First-principles data

DFT (r2SCAN) gives NpOSe (space group P4/nmm) a reflectance (450 nm) of 32 %, a reflectance (550 nm) of 34 %, a reflectance (633 nm) of 34 % and a reflectance (650 nm) of 33 %.
DFT (r2SCAN) predicts that RhZn2Ge (space group P6_3/mmc) has a reflectance (450 nm) of 53 %, a reflectance (550 nm) of 50 %, a reflectance (633 nm) of 47 % and a reflectance (650 nm) of 47 %.
DFT (r2SCAN) predicts that Ba2Sr3Ga5Sn (space group P-6m2) has a reflectance (450 nm) of 47 %, a reflectance (550 nm) of 55 %, a reflectance (633 nm) of 49 % and a reflectance (650 nm) of 50 %.
DFT (r2SCAN) gives HfCoRhAl (space group F-43m) a reflectance (450 nm) of 44 %, a reflectance (550 nm) of 45 %, a reflectance (633 nm) of 44 % and a reflectance (650 nm) of 44 %.
DFT (r2SCAN) gives MgAg4 (space group I4/m) a reflectance (450 nm) of 59 %, a reflectance (550 nm) of 92 %, a reflectance (633 nm) of 95 % and a reflectance (650 nm) of 95 %.
DFT (r2SCAN) predicts that RhPtZn6 (space group Fmmm) has a reflectance (450 nm) of 57 %, a reflectance (550 nm) of 63 %, a reflectance (633 nm) of 69 % and a reflectance (650 nm) of 70 %.
DFT (r2SCAN) gives PdCu2Au (space group P4/mmm) a reflectance (450 nm) of 54 %, a reflectance (550 nm) of 61 %, a reflectance (633 nm) of 64 % and a reflectance (650 nm) of 65 %.
DFT (r2SCAN) gives ordered BaIn1.5Ga0.5 (space group Cm) a reflectance (450 nm) of 63 %, a reflectance (550 nm) of 60 %, a reflectance (633 nm) of 59 % and a reflectance (650 nm) of 58 %.